Computed values

rev-vdW-DF2//r²SCAN+rVV10 predicts that the reaction OH* + MeSO3H → O3SMe* + H2O (MeSO3H = methanesulfonic acid) on methyl-terminated amorphous SiO2 with residual OH (2.8 Si-CH3 and 1.4 OH per nm²), a model of SiOCH (1.45 nm² supercell) (remark: r2SCAN+rVV10 missed its lab check on barriers; a higher saddle may lie on the way; a lower path may exist; one patch of a glass that a learned potential made; the saddle covers only part of the step; the slab may have a lower form) has an activation barrier (from the adsorbed state) of 0.96 eV and a transition-state energy (relative to the separated reactants) of 0.05 eV. r2SCAN predicts that an O atom (of a hydroxyl; neighbours Ga at 2.01 Å (which has 5 O), Zn at 2.01 Å (4 O), Zn at 2.10 Å (5 O); H at 0.971 Å; 0.97 Å from the defect) at interstitial H (charge +1; as a hydroxyl; nearest metals Ga at 2.4 Å, Zn at 2.4 Å, Zn at 2.5 Å, Zn at 2.8 Å and Ga at 2.9 Å) in amorphous InGaZnO4 (a-InGaZnO4) (remark: not checked against measurements; a learned potential made the glass; without the cell's charged background, about 0.2 eV higher per unit of positive charge; with the core hole its sign may differ) has an initial-state O 1s binding-energy shift (relative to its element's mean in the defect-free film) of 0.66 eV and an initial-state O 1s binding-energy shift (relative to the same atom without the defect) of 0.82 eV.